Simulation summary

an O vacancy near the interface of nitrided SiO2 on the polar faces of 4H-SiC, 0.4 Å into the amorphous SiO2 from interface 1, the Si face, (0001), of 4H-SiC against nitrided SiO2, total charge 0, reaction: Si-Si + HCl → Si-Cl + H-Si by HSE06 (remark: one path at one site in one model; may include a change elsewhere in the stack; not checked against measurements) => energy of the reaction-path starting point relative to the neutral site and HCl at infinite separation 0.41 eV, ΔE$_{TS}$ vs. neutral site + HCl(g) 1.27 eV, energy of the final state with respect to the neutral site plus free HCl -0.58 eV